| crystal | space group | system | method | remark | result |
|---|---|---|---|---|---|
| (-111)-oriented monoclinic HfO2 after surface hydroxylation (2.3 × 10¹⁴ terminal and 2.3 × 10¹⁴ bridging OH groups/cm²) | - | Al atom (bonded to H and 2 C, and to 2 O of the surface) of intact adsorbed AlHMe2, coverage 0.76 per nm² | r2SCAN ΔSCF on r2SCAN+rVV10 geometries | not checked against measurements; a bond of the surface opens | core-level Al 2p3/2 binding-energy shift (relative to Al bonded to H and 2 C in gaseous AlHMe2) -1.65 eV; initial-state part of the Al 2p3/2 shift (relative to Al bonded to H and 2 C in gaseous AlHMe2) -0.02 eV; final-state (screening) part of the Al 2p3/2 shift (relative to Al bonded to H and 2 C in gaseous AlHMe2) -1.63 eV |
| cubic MgZn3Se4 | #215 | Na-on-Zn substitution, an ordered alloy | r2SCAN with HSE06 band edges + a polaron self-interaction correction | such peaks were too low in GaN; this method missed its lab check on levels | Eem (radiative e⁻ capture, initial charge 0) 1.78 eV |
| wurtzite GaN | - | Ir-on-Ga substitution, charge +1, spin 1/2, about Cs symmetry, nucleus: Ga with 4 N at 1.93 to 1.94 Å, 3.26 Å from the atom with the most spin, mean of 2 alike | DFT-HSE06 | the isotropic part lacks core polarization | smallest-magnitude principal value of the ⁶⁹Ga hyperfine tensor 16.5 MHz; ⁶⁹Ga principal hyperfine coupling constant (second largest in magnitude) 19.1 MHz; ⁶⁹Ga principal hyperfine coupling constant (largest in magnitude) 28.8 MHz |
| β-ZrF4(100) | - | reaction Zr(N2H4)* + 4 F* → Zr vacancy + ZrF4(N2H4)(g) at a top Zr atom (originally bonded to 6 F), 1.54 nm² cell | ωB97M-V//r2SCAN+rVV10 | not checked against measurements; a state may be metastable | etch product desorption energy 4.34 eV |
| 4H-SiC | P63mc | F on C's site next to vanadium (V, which isn't a vacancy) on Si's site, 4H polytype, charge +1, spin 3/2, on the hexagonal site of C and the quasi-cubic site of Si, about C1 symmetry | DFT-HSE06 | this charge is never the stable one; a state with opposed spins is lower; the ground state is unsure | total carbon spin population 0.19 electrons; total fluorine spin population 0.14 electrons; total silicon spin population 0.66 electrons; total vanadium spin population 2.01 electrons |
| antipolar orthorhombic (Pbca) Hf0.5Zr0.5O2 with Ti on 12.5% of the cation sites | - | clamped to the polar phase's (111) plane at +2% biaxial strain, in its own lowest orientation, one quasi-random Hf14Zr14Ti4O64 cell | r2SCAN+rVV10 | not checked against measurements | energy relative to the polar orthorhombic Pca2_1 film 10.6 meV per formula unit |
| TaBr5(ads) → TaBr4(ads) + Br(ads) on Al-terminated Al3Ta(110) at an Br precoverage of 7.2 nm⁻² | - | 1.4 nm² cell | optB88-vdW//rev-vdW-DF2 | the same calculation in rev-vdW-DF2 missed its lab check on clean surfaces' barriers; the layer has a lower arrangement that the search missed; the surface itself rearranges; the layer rearranges into a higher form than its reference, and a lower one may exist; may include a further rebuilding of the surface; only an estimate, as no saddle converged; it binds differently on the clean surface | transition-state energy relative to that on the clean surface, both referenced to the gas phase 2.58 eV |
| COOH* fragmentation step giving CO* + OH* on an Ir(100) slab | - | - | RPBE//rev-vdW-DF2 | not checked against measurements | reaction energy relative to isolated adsorbed species, without coadsorbate interactions -0.71 eV |
| Al(CH3)2Cl adsorbed on Al-terminated RuAl(100) precovered with 1.9 tmm per nm² | - | 1.07 nm² cell, tmm: trimethylenemethane | optB88-vdW//rev-vdW-DF2 | the same calculation in rev-vdW-DF2 missed its lab check on clean surfaces | adsorbate binding energy (negative = attractive) -1.84 eV; ΔE_ads relative to the clean surface (positive = weaker adsorption) -0.05 eV |
| reaction SiH4* + Cl* → SiH3* + HCl* on Si-terminated IrSi(011) (axes b < a < c) precovered with 8.9 Cl per nm² | - | 1.57 nm² cell | RPBE//rev-vdW-DF2 | DFT didn't follow the whole path | transition-state energy relative to the separately adsorbed products 2.10 eV; transition-state energy relative to that on the clean surface, both referenced to the gas phase 1.51 eV |
| initially bare ZrN(100), after replacing 7.2 N per nm² by 3 F each | - | reaction N(surface) + 3 HF(g) → 3 F(surface) + NH3(g), 0.84 nm² cell | r2SCAN+rVV10 | not checked against measurements; a rebuilt layer, which a real surface needn't reach | average reaction energy from zero to this coverage -4.12 eV; incremental reaction energy, averaged from 4.8 per nm² up to this coverage -3.76 eV |
| the reaction Ni(CH2CHCH2)(Cp)* → Ni(cyclo[CCHCHCHCH])(CH2CHCH2)* + H* on Si-terminated NiSi2(111) precovered with 7.8 Cl per nm² | - | 1.15 nm² cell | RPBE//rev-vdW-DF2 | the surface itself rearranges; the layer rearranges into a higher form than its reference, and a lower one may exist; a lower path may have been missed | reaction barrier measured from the adsorbed reactant 3.59 eV; ETS − E(gas-phase reactant) 3.57 eV |
| zinc blende GaAs | #216 | Hf-on-Ga substitution, in its lowest form at each charge | DD-r2SCAN | - | lowest principal value of the force dipole tensor at defect charge q = 0 (positive when it dilates the crystal) 3.9 eV; second-largest principal component of the elastic dipole tensor for charge state 0 (positive if the defect expands the lattice) 6.9 eV; elastic dipole tensor, max. principal value (q = 0, > 0 for expansion) 6.9 eV |
| pre-reaction complex of the gas-phase protolysis AlH(CH3)2 + (CH3)3CNH2 → Al((CH3)3CNH)(CH3)2 + H2 | - | singlet | ωB97X-D3(BJ) | - | scissile Al–H bond distance 1.61 Å; Mayer bond index of the Al-H bond that the reaction cleaves 0.93; scissile H–N bond distance 1.02 Å; Mayer bond index of the H-N bond that the reaction cleaves 0.95; aluminum–nitrogen distance for the bond that the reaction forms 2.07 Å; MBO of the Al–N bond that forms in the reaction 0.49 |
| an O vacancy near the interface of monoclinic ZrO2(001) on amorphous SiO2 | - | 5.9 Å into the monoclinic ZrO2 from interface 2, at a site bonded to 3 Zr | DFT-HSE06 | one site in one model | total spin magnetisation in charge state -2 0.00 Bohr magnetons; smallest Zr-Zr interatomic distance across the vacant site (charge state -2) 3.07 Å |
| orthorhombic Co2Si | #62 | random distribution of Si on the Co sublattice, 12.0 per 100 lattice sites, or 18% of the Co sites, begun with parallel moments | DFT-PBEsol | a cell changed shape, which a film might not allow | typical nearest-neighbour Si–Si separation 2.48 Å; typical nearest-neighbor distance from Si to Co 2.25 Å; typical nearest-neighbour Co–Co separation 2.50 Å |
| H2O2-mediated cleavage of the Si-N bond of the silicon nitride cluster model Si(OH)3-N(SiH3)2 in water, the O-O bond of H2O2 staying intact | - | 3 further explicit waters, etchant at 1 mol/L, associative path | LC-ωPBE-D3(BJ)/SMD//B3LYP-D4 | this method missed its lab check; in ωB97M-V/SMD it lies below a neighboring minimum, so is no barrier from that side | relative Gibbs energy of TS1 (Si-O bond forming and H transfer, 25 °C, separated reactants taken as zero) 75.1 kJ mol⁻¹ |
| lithium interstitial in amorphous TiSi2O6 | - | charge +1, mean over cells | DFT-r2SCAN | a learned potential made the glass | atoms-in-molecules charge of Li in the pre-migration state 0.92 e; total spin moment at the initial state (IS) of the hop 0.0 Bohr magnetons; NN distance of Li (initial state, IS, of the migration path) 1.87 Å; elastic strain energy of the glass network at the start of migration 0.56 eV |
| (110) face of silicon whose topmost atoms each carry a single hydrogen atom | - | surface Si atom (bonded to 2 Si, and to 2 Cl of the adsorbate; 1.2 Å above the adsorbate-free surface's top heavy atom) beside reacted Cl2 (split into 2 × Cl (on Si)), coverage 0.80 per nm² | HSE06 ΔSCF on r2SCAN+rVV10 geometries | other products may be lower | BE(Si 2p3/2) relative to E_vac of the surface prior to adsorption (single-line experimental calibration) 106.10 eV; binding energy offset of the silicon 2p3/2 photoemission peak from the substrate's own peak 2.14 eV |
| reaction Hf(NH3)CpCl2* → HfCpCl2* + NH3* on Hf/N-terminated HfN(100) | - | - | optB88-vdW//rev-vdW-DF2 | this method puts whole depositions too far uphill | reaction energy relative to isolated adsorbed species, without coadsorbate interactions -0.66 eV |
| In-Ga-Zn oxide (amorphous, 3:1:1 metal atomic ratio) | - | O atom (bonded to 3 In and 1 Zn at 2.03 to 2.24 Å), defect-free, quenched sample 7 | LAK on r2SCAN geometries | such values missed their lab check; a learned potential made the glass | ¹⁷O quadrupolar coupling constant C_Q 2.07 MHz |
| the aqueous cleavage of the Si-Ge bond of Si(GeH3)(OH)2-GeH3 (a cluster model of SiGe) by OH⁻ | - | 4 further explicit waters, etchant at 1 mol/L, associative path | PBE0-D3(BJ)/SMD//B3LYP-D4 | this method missed its lab check; in ωB97M-V/SMD it lies below a neighboring minimum, so is no barrier from that side | Gibbs energy at 25 °C of the second transition state, where the silicon–germanium bond breaks, referenced to infinitely separated reactants 8.6 kJ mol⁻¹ |
| amorphous In-Ga-Zn oxide (In:Ga:Zn = 2:1:2) | - | O atom (neighbours Zn at 1.97 Å (which has 4 O), Zn at 2.09 Å (5 O), In at 2.10 Å (5 O), In at 2.18 Å (6 O)), defect-free, quenched sample 7 | LAK ΔSCF on r2SCAN geometries | not checked against measurements; a learned potential made the glass | O 1s XPS binding energy shift vs. the mean over O atoms in the defect-free film -0.47 eV |
| Ge diffusion along the Σ5 (310)[001] symmetric tilt grain boundary in bcc Mo | - | - | DFT-r2SCAN | this method missed its lab check | Q = E_f + Em along [001] (E_f = 0 if no defect must form) 2.43 eV; Q = E_f + Em along [1-30] (E_f = 0 if no defect must form) 2.43 eV; activation energy in the easiest direction minus the bulk value -1.77 eV; Qgb − Qv + E_seg (minimum over directions, E_seg < 0 for segregation) -2.39 eV |
| tetragonal SrTiO3 | - | Au-on-Ti substitution, charge +1, atom: Au with 6 O at 1.98 Å, part of the defect | PBEsol ΔSCF on r2SCAN geometries | such values missed their lab check, which had only other elements; the frozen core may make Au's shifts too large | Au 4f core-level shift with respect to Au_Ti in the -3 charge state 3.95 eV |
| Al(CH3)Cl* → AlCl* + CH3* on the Al/Cu-terminated η2-CuAl(001) surface, indexed with b < c < a | - | - | harmonic transition-state theory on rev-vdW-DF2 | this method missed its lab check on barriers | log10(kf/s⁻¹) at 200 °C 5.4; log10(kf/s⁻¹) at 300 °C 6.6; log10(kf/s⁻¹) at 400 °C 7.5; log10 of the site-normalized backward rate constant in s⁻¹ at unit coverages, 300 °C 7.3 |
| hydrogenated amorphous silicon carbon nitride (SiCN:H) with 21 at.% H (model composition Si46N32C26H28) | - | reaction Si-N + H2 → Si-H + H-N of one molecule with one Si-N bond, at one 1.81 Å bond picked as typical, with the attacked Si bonded to 3 N and 1 C, and the leaving N to 3 Si at angles of 113° and 121° to the bond | r2SCAN on r2SCAN+rVV10 geometries | not checked against measurements; the glass is a bond-switching model; other bonds change too; this glass's gap and easiest reactions may be those of defects | energy of the molecular precursor state relative to the gas-phase molecule plus the empty glass 0.67 eV |
| hydroxylated (111) surface of bixbyite-type In2O3 with a bridging OH coverage of 3.4 nm⁻² | - | Cl atom (bonded to In of the surface) of reacted HfCl4 (split into Cl3Hf (on In and O) and Cl (on In)), coverage 0.56 per nm² | r2SCAN ΔSCF on r2SCAN+rVV10 geometries | its lab check passed, but had no case like this; other products may be lower | BE(Cl 2p3/2) relative to E_vac of the surface prior to adsorption (single-line experimental calibration) 202.05 eV |
| SiO2(101) (α-cristobalite, 4.9 single silanols/nm²) | - | band of the skeletal bend at C bonded to O and Ru (mixed with the skeletal bend at Ru bonded to seven C and O; antisymmetric Ru-C stretch of C bonded to O and Ru; the 2nd highest in wavenumber of 3 such; one mode per cell) at the reacting site before the step O-Ru(C5H5)(CO)2* + H2O → O-Ru(OH)(CO)2* + CpH (earlier: RuCpEt(CO)2 binds at O-H and loses Et as C2H6), 1.6 nm² cell | r2SCAN+rVV10 | not checked against measurements | absolute IR intensity A per cell (E-field perpendicular to the surface) 0.0 km/mol |
| θ-Al2O3 | - | N-on-O substitution complexed with a N-on-O substitution, charge +2, at a 3-fold site of O, Ci symmetry, local vibrational mode: the only one, mainly a stretch of N-N | RPBE at r2SCAN's lattice | its lab check passed, but had no case like this | harm. freq. 1464 cm⁻¹ |
| cubic GaAl3P4 | #215 | C interstitial defect, an ordered alloy | DD-RSH-CAM | a lower state may be missing; this method missed its lab check on levels | luminescence band width at room temperature for capture of an electron by the defect with charge +1 0.40 eV |
| amorphous Ga2O3 (a-Ga2O3) | - | O atom (of a hydroxyl; neighbours Ga at 1.85 Å (which has 4 O), Ga at 1.93 Å (5 O); H at 1.021 Å; 1.02 Å from the defect) at interstitial H (charge +1; as a hydroxyl; nearest metals Ga at 2.3 Å, Ga at 2.3 Å, Ga at 2.5 Å, Ga at 2.5 Å and Ga at 3.1 Å) | LAK on r2SCAN geometries | such values missed their lab check; a learned potential made the glass | ¹⁷O quadrupolar coupling constant C_Q 5.73 MHz; quadrupolar asymmetry 0.56 |